Calculated properties

compound	symmetry	system	method	result
AgSe₃Sn₂Te	R3̄m	-	GGA-PBEsol	density of states within about 0.4 eV of the Fermi level 0.402 states/eV per atom
Cu₄LaRh₂	I4/mmm	neutral La vacancy, 28-atom cell	MS1	density of states within about 0.4 eV of the Fermi level 0.764 states/eV per atom
TiFe3C	Pm-3m	Nb substituting for Ti, 1 in 8	GGA-PBEsol	density of states within about 0.4 eV of the Fermi level 0.637 states/eV per atom
β-diplatinum silicide	-	Al at the Pt position (11-fold site), 16.7% Al	vdW-DF-cx	density of states within about 0.4 eV of the Fermi level 0.236 states/eV per atom
FeLa	P6₃/mmc	neutral La vacancy, 32-atom cell	r²SCAN	density of states within about 0.4 eV of the Fermi level 0.897 states/eV per atom; spin polarisation near the Fermi level -20.59 %; net spin moment of the cell 20.82 μB; largest spin moment on one atom 1.854 μB
Cu₁₅Ni	P6̄m2	neutral H interstitial defect, 48-atom cell	optB88-vdW	density of states within about 0.4 eV of the Fermi level 0.329 states/eV per atom
B₂TiW	Amm2	neutral W vacancy, 28-atom cell	r²SCAN	density of states within about 0.4 eV of the Fermi level 0.275 states/eV per atom
Al₆TaV	P4/mmm	Hf at the Ta position, 1 in 4	WC	density of states within about 0.4 eV of the Fermi level 0.278 states/eV per atom
Ca₄GaP	P4/mmm	Al at the Ga position, 12.5% Al	HSE	density of states within about 0.4 eV of the Fermi level 0.298 states/eV per atom
HfMoN₂	P6̄m2	vanadium at the Mo position, 25% V	DFT-LDA	density of states within about 0.4 eV of the Fermi level 0.439 states/eV per atom
CoMg₆Sn₂	P6̄2m	Al at the Mg position (13-fold site), 1 in 18	HSE03	density of states within about 0.4 eV of the Fermi level 0.323 states/eV per atom
AlIn₂Sc₃	P4/mmm	Cd at the In position, 1 in 8	LAK	density of states within about 0.4 eV of the Fermi level 0.705 states/eV per atom
HfRhSn	P-62c	-	r2SCAN-L	density of states within about 0.4 eV of the Fermi level 0.352 states/eV per atom
AgCrPd₂	P4/mmm	-	r²SCAN	density of states within about 0.4 eV of the Fermi level 0.680 states/eV per atom; spin polarisation near the Fermi level 59.67 %; shear modulus (Hill average) 55.95 GPa; Young's modulus (Hill average) 148.2 GPa; elastic constant C11 193.6 GPa; elastic constant C12 98.09 GPa
L12 TaRh3	Pm-3m	Pb substituting for Rh, 1 in 24	MVS	density of states within about 0.4 eV of the Fermi level 0.601 states/eV per atom
La6AgGa	C2/m	Pt substituting for Ag, 1 in 4	HSE	density of states within about 0.4 eV of the Fermi level 0.990 states/eV per atom